r2SCAN run on Ca2OBr2 (No. 11) finished: splitting between the lowest and next conduction bands at the conduction band minimum = 0.11 eV, minimum energy spacing between the highest and second-highest valence bands near the band edge = 0.09 eV, m_h* along the lightest direction = 1.39 m₀, energy separation between the VBM and the opposite-spin valence band edge = 0.00 eV, energy separation between the highest and second-highest valence bands at the VBM k-point = 0.30 eV
r²SCAN+rVV10 run on Zn3In2F8 (C2/m) finished: splitting between the lowest and next conduction bands at the conduction band minimum = 1.18 eV, minimum energy spacing between the highest and second-highest valence bands near the band edge = 1.15 eV, m_h* along the lightest direction = 1.19 m₀, largest principal effective mass of holes = 5.84 m₀, energy separation between the VBM and the opposite-spin valence band edge = 0.00 eV, energy separation between the highest and second-highest valence bands at the VBM k-point = 1.81 eV
a calculation of effective masses (r²SCAN on HSE06's structure, without spin-orbit coupling) run on HfTa6TeO20 (No. 115) finished: splitting between the lowest and next conduction bands at the conduction band minimum = 1.88 eV, minimum energy spacing between the highest and second-highest valence bands near the band edge = 0.04 eV, m_h* along the lightest direction = 0.94 m₀, energy separation between the VBM and the opposite-spin valence band edge = 0.00 eV, energy separation between the highest and second-highest valence bands at the VBM k-point = 0.09 eV
r2SCAN run on sinoite (Si2ON2) finished: splitting between the lowest and next conduction bands at the conduction band minimum = 1.65 eV, minimum energy spacing between the highest and second-highest valence bands near the band edge = 0.37 eV, m_h* along the lightest direction = 2.17 m₀, largest principal effective mass of holes = 5.73 m₀, energy separation between the VBM and the opposite-spin valence band edge = 0.00 eV, energy separation between the highest and second-highest valence bands at the VBM k-point = 0.83 eV